| Formula | Space group | System | Theory | Remark | Result |
|---|---|---|---|---|---|
| monoclinic HfO2 | P21/c | Ta on Hf's site, net spin 1 μB at charge 0 and 2 μB at charge -1 | HISS | such values missed their lab check | vertical photoionization energy (electron release from charge -1) 1.67 eV |
| bixbyite In₂O₃ | - | V_In defect, at the In site with 6 O neighbors (average distance 2.18 Å), spin moment 1 μB in the -2 charge state and 0 μB in the -3 charge state, with the -2 charge state in a metastable structure | HISS | one charge is never the lowest (negative U); such values missed their lab check | vertical photoionization energy (electron release from charge -3) 2.52 eV |
| low quartz (SiO₂) | - | Sn_Si defect, spin state with total moment 0 μB for defect charge 0 and 1 μB for defect charge -1 | r2SCAN | the same atoms are lower as another defect; such energies were too low in their lab check | vertical photoionization energy (electron release from charge -1) 3.37 eV; vertical emission energy if radiative (hole capture at charge -1) 3.24 eV |
| alpha-Al₂O₃ | R3̄c, no. 167 | Os_Al defect, spin state with total moment 1 μB for defect charge -2 and 0 μB for defect charge -3 | HISS | one charge is never the lowest (negative U); a lower electronic state was found; such values missed their lab check | vertical photoionization energy (electron release from charge -3) 4.44 eV; vertical emission energy if radiative (hole capture at charge -3) 5.00 eV |
| 4H-SiC | - | V_C defect, k configuration on the C sublattice, M(q = -1) = 1 μ_B, M(q = -2) = 0 μ_B | r2SCAN | one charge is never the lowest (negative U); this level is far from its measurements; such energies were too low in their lab check | vertical photoionization energy (electron release from charge -2) 0.82 eV; vertical emission energy if radiative (hole capture at charge -2) 1.79 eV |
| beta-Si₃N₄ | P6₃/m, no. 176 | (C_Si–Hᵢ) defect complex, spin state with total moment 0 μB for defect charge -1 and 1 μB for defect charge -2 | HSE06 | it has rearranged away from the named sites; one charge is never the lowest (negative U); such energies were too low in their lab check | vertical photoionization energy (electron release from charge -2) 2.96 eV; vertical emission energy if radiative (hole capture at charge -2) 2.80 eV |
| β-Ga₂O₃ | - | Gaᵢ defect, spin state with total moment 0 μB for defect charge +3 and 1 μB for defect charge +2 | r2SCAN | one charge is never the lowest (negative U); such energies were too low in their lab check | vertical photoionization energy (electron release from charge +2) 1.75 eV |
| InGaZnO₄ | P2/m, no. 10 | (Sn_In–V_O) defect complex, cation-ordered model, In site with 6 nearest-neighbour O averaging 2.19 Å, O site with 1 Ga and 3 In nearest neighbours averaging 2.15 Å, net spin moment 0 μB for charge +3 and 1 μB for charge +2, metastable structure for charge +2 | HISS | one charge is never the lowest (negative U); the pair isn't bound at some charges; such values missed their lab check | vertical photoionization energy (electron release from charge +2) 2.24 eV; vertical emission energy if radiative (hole capture at charge +2) 1.81 eV |
| diamond cubic Si | - | Mn_Si defect, spin state with total moment 4 μB for defect charge -1 and 5 μB for defect charge -2 | DD-r2SCAN | such values missed their lab check | vertical photoionization energy (electron release from charge -2) 0.22 eV; vertical emission energy if radiative (hole capture at charge -2) 0.93 eV; vertical photoionization energy (hole release from charge -1) 1.13 eV |
| sinoite (Si₂N₂O) | - | Sn_Si defect, spin state with total moment 0 μB for defect charge 0 and 1 μB for defect charge -1 | r2SCAN | one charge is never the lowest (negative U); such energies were too low in their lab check | vertical photoionization energy (electron release from charge -1) 3.02 eV; vertical emission energy if radiative (hole capture at charge -1) 2.61 eV |
| hexagonal GaN | - | F_N defect, spin state with total moment 0 μB for defect charge +2 and 1 μB for defect charge +1 | r2SCAN | one charge is never the lowest (negative U); such energies were too low in their lab check | vertical photoionization energy (electron release from charge +1) 1.25 eV; vertical emission energy if radiative (hole capture at charge +1) 1.12 eV |
| hafnon (HfSiO₄) | - | V_O defect, spin state with total moment 1 μB for defect charge -1 and 0 μB for defect charge -2 | HSE06 | one charge is never the lowest (negative U); the spin is unsure; a lower electronic state was found; such energies were too low in their lab check | vertical photoionization energy (electron release from charge -2) 1.98 eV; vertical emission energy if radiative (hole capture at charge -2) 5.26 eV |